Li₂PtF₆ (lithium hexafluoroplatinate(IV)) (space group P4₂/mnm); r2SCAN+rVV10; bulk modulus 61 GPa